DFT results

Crystal, Space group, Theory, net magnetization [Bohr magnetons per atom]
Be₂GaGeLa₂, P6₃mc, r²SCAN, 0.20
palladium(II) disulfate, P6₃/m, vdW-DF-cx, 0.00